Computed values

compound  space group  functional  result
orthorhombic Pd$_3$As  Pnma, orthorhombic  r²SCAN  formation energy -0.3 eV per atom
orthorhombic InSbSe  Pnma, orthorhombic  r²SCAN+rVV10, over all directions  electron effective mass 0.17 electron masses